First-principles data

[optB88-vdW] Cr5Ti3 (space group No. 229) (remark: doubtful): mean density of states in a window of roughly ±0.4 eV centred on E_F = 1.376 states/eV per atom, degree of spin polarisation around E_F = -17.68 %, highest spin moment of any atom = 0.643 μ_B
[HSE06+D3(BJ)] orthorhombic CuGeO3 (space group Pmma), Pb substituting for Ge, 1 in 8 (remark: not the ground state; doubtful: it includes the strain energy of another functional's geometry): energy of substitution = 3.99 eV
[r2SCAN] Mn3SnN (space group Cmcm) (remark: doubtful: it relaxed to a cell whose proportions differ from the given one's by over 8%): average volume per atom = 14.3 Å3/atom
[MGGAC] Al2InP2As(10-10) (space group No. 186), film 3.5 angstroms in thickness: electron affinity = 2.90 eV